Simulation summary

harmonic transition-state theory on RPBE//rev-vdW-DF2 run on the reaction SiF3N(CH3)2* → N(CH3)2* + SiF3* on Ni/Si-terminated NiSi(010) (axes b < a < c) finished: log10 of the site-normalized backward rate constant in s⁻¹ at unit coverages, 300 °C = 2.4, log10 of the reactive sticking coefficient at 300 °C = -14.6
harmonic transition-state theory on r²SCAN+rVV10//rev-vdW-DF2 run on the reaction Si3H8* → SiH3SiH2SiH2* + H* on Si-terminated NbSi2(10-12) precovered with 5.2 I per nm², 1.53 nm² cell (remark: the same calculation in rev-vdW-DF2 missed its lab check on clean surfaces' barriers; the layer rearranges into a higher form than its reference, and a lower one may exist; the surface itself rearranges; no saddle, as the path falls straight to the products) finished: log10 of the site-normalized backward rate constant in s⁻¹ at unit coverages, 300 °C = 6.8
harmonic transition-state theory on RPBE//rev-vdW-DF2 run on the reaction Si2H6* → 2 SiH3* on Mo(321) precovered with 3.0 (CH3)3CN per nm², 1.67 nm² cell (remark: the layer has a lower arrangement that the search missed; the layer rearranges into a higher form than its reference, and a lower one may exist; the search may have missed a lower arrangement of the layer; the path may rise further; only an estimate, as no saddle converged; may be too fast, as any rise to the separated fragments isn't counted; further bonds break past the saddle) finished: log10 of the site-normalized backward rate constant in s⁻¹ at unit coverages, 300 °C = -20.0
harmonic transition-state theory on optB88-vdW//rev-vdW-DF2 run on the reaction SiI2* → SiI* + I* on Co/Si-terminated CoSi2(110) (remark: the same calculation in rev-vdW-DF2 missed its lab check on barriers) finished: log10 of the site-normalized backward rate constant in s⁻¹ at unit coverages, 300 °C = 6.6, log10 of the reactive sticking coefficient at 300 °C = 0.0
harmonic transition-state theory on RPBE//rev-vdW-DF2 run on the reaction BH3* → BH2* + H* on Rh(211) precovered with 1.7 acac per nm², 1.78 nm² cell, acac: acetylacetonate (remark: an adsorbed state may be short-lived) finished: log10 of the site-normalized backward rate constant in s⁻¹ at unit coverages, 300 °C = 8.0
harmonic transition-state theory on RPBE//rev-vdW-DF2 run on CH3OH* decomposition into CH3* and OH* on the Ir(111) surface carrying 1.9 acac groups per nm², 1.61 nm² cell, acac: acetylacetonate (remark: the barrier may be too high, as the path starts above the reactants' lowest state; only an estimate, as no saddle converged) finished: log10 of the site-normalized backward rate constant in s⁻¹ at unit coverages, 300 °C = -7.9, log10 of the reactive sticking coefficient at 300 °C, neglecting site blocking by the layer = -23.2
harmonic transition-state theory on r²SCAN+rVV10//rev-vdW-DF2 run on dissociation of SiH3N(C(CH3)(NCH(CH3)2))(CH(CH3)2)* into SiH2N(C(CH3)(NCH(CH3)2))(CH(CH3)2)* and H* on the Cu(111) surface (remark: the same calculation in rev-vdW-DF2 missed its lab check on barriers) finished: log10 of the site-normalized backward rate constant in s⁻¹ at unit coverages, 300 °C = 8.2, log10 of the reactive sticking coefficient at 300 °C = 0.0
harmonic transition-state theory on r²SCAN+rVV10//rev-vdW-DF2 run on the reaction Ru(EtCp)(dmpd)* + O* → Ru(CH3C(CH2)CHC(CH2)CH2)(EtCp)* + OH* on Ru(10-15), dmpd: 2,4-dimethylpentadienyl (remark: the same calculation in rev-vdW-DF2 missed its lab check on barriers; an adsorbate's ring lies on the surface, and has nearly left its metal; the barrier may be far too high, as the path may not begin at the reactant's lowest pose) finished: log10 of the site-normalized backward rate constant in s⁻¹ at unit coverages, 300 °C = -11.0
harmonic transition-state theory on RPBE//rev-vdW-DF2 run on SiH4* → SiH3* + H* on Co/Si-terminated CoSi(100) with 3.2 Me-amd per nm², 1.56 nm² cell, Me-amd: N,N'-dimethylacetamidinate (remark: the layer rearranges into a lower form than its reference; the layer has a lower arrangement that the search missed) finished: log10 of the site-normalized backward rate constant in s⁻¹ at unit coverages, 300 °C = 7.1
harmonic transition-state theory on r²SCAN+rVV10//rev-vdW-DF2 run on MoCl5(ads) → MoCl4(ads) + Cl(ads) on MoSi2(112) (tetragonal, Si termination, Mo precoverage 19.4 nm⁻²), simulation cell of 1.24 nm² in the surface plane (remark: the same calculation in rev-vdW-DF2 missed its lab check on clean surfaces' barriers; an adsorbed state may be short-lived; it may split as it lands; the surface itself rearranges; the layer rearranges into a lower form than its reference; the saddle has no imaginary mode on a rigid slab; further bonds break past the saddle) finished: log10 of the site-normalized backward rate constant in s⁻¹ at unit coverages, 300 °C = -6.9
harmonic transition-state theory on optB88-vdW//rev-vdW-DF2 run on reaction SiHCl3* → SiHCl2* + Cl* on Si-terminated PtSi(011) (axes b < a < c) precovered with 6.3 Cl per nm², simulation cell of 1.58 nm² in the surface plane (remark: the same calculation in rev-vdW-DF2 missed its lab check on clean surfaces' barriers; the layer rearranges into a higher form than its reference, and a lower one may exist; the barrier may be too high, as the path starts above the reactants' lowest state; the surface itself rearranges) finished: log10 of the site-normalized backward rate constant in s⁻¹ at unit coverages, 300 °C = -0.4
harmonic transition-state theory on RPBE//rev-vdW-DF2 run on SiH3Cl* → SiH3* + Cl* on Si-terminated tetragonal WSi2(112) with 14.5 preadsorbed Si atoms/nm², simulation cell of 1.24 nm² in the surface plane (remark: the surface itself rearranges; the search may have missed a lower arrangement of the layer) finished: log10 of the site-normalized backward rate constant in s⁻¹ at unit coverages, 300 °C = -4.5
harmonic transition-state theory on r²SCAN+rVV10//rev-vdW-DF2 run on SiH3N(C(CH3)(NCH3))(CH3)* → Me-amd* + SiH3* on the Co(0001) surface, Me-amd: N,N'-dimethylacetamidinate (remark: the same calculation in rev-vdW-DF2 missed its lab check on barriers; it probably has a faster way to split; only an estimate, as no saddle converged; a reactant or product has no intact minimum) finished: log10 of the site-normalized backward rate constant in s⁻¹ at unit coverages, 300 °C = -8.8